DFT results

With r2SCAN, we obtain for the Sc-Ti-W compound ScTi2W (No. 225) a G of 9 GPa and a Young's modulus (Y) of 26 GPa.
With HSE06, without spin-orbit coupling, we obtain for Al4CO4 (Cmc21) a computed photodiode E_g of 5.18 eV.
With r2SCAN, we obtain for the (101) surface plane of strontium zirconium nitride (Sr4ZrN4) (No. 2) an E_surf of 0.88 J/m2.
With rev-vdW-DF2, we obtain for CdI2-type hafnium(IV) selenide a net spin moment of 0.00 μB per atom.